PBE gives Co3NiAl4 (#146) a density of 5.849 g/cm³, an average nearest-neighbor distance of 2.394 Å, a lattice parameter a of 6.516 Å, a c lattice constant of 7.956 Å and a mean distance d_avg of the 13 nearest atoms from the Al site of 2.643 Å.